Computed values

| crystal | space group | theory | result |
|---|---|---|---|
| Nb15Rh | Pm-3m | DFT-r2SCAN | average partial charge on niobium by Bader partitioning 0.10 e; average partial charge on rhodium by Bader partitioning -1.49 e |
| BaMgAu2 intermetallic | R-3m | DFT-r2SCAN | σ_abs/V for a small spherical nanoparticle in water at λ = 400–700 nm 32 μm²/μm³; σ_abs/V for a small spherical nanoparticle in water at λ = 700–1350 nm 7.1 μm²/μm³ |
| Mg2Ir5B2P | P4/mbm | DFT-r2SCAN | N(EF) 0.27 per eV per atom |
| GeNb2O6 | R3m | DFT-r2SCAN | in-plane electron effective mass m*ab 2.3 m_0 |